- YCuSe2 in P-421m: r2SCAN shifted to the HSE06 gap refractive index n (λ → ∞) 2.73, high-frequency dielectric constant 7.43, index of refraction at 589 nm 3.07, long-wavelength Δn 0.135, birefringence (λ = 589 nm) 0.128, optical absorption edge at 1 μm⁻¹ (direct transitions only) 2.22 eV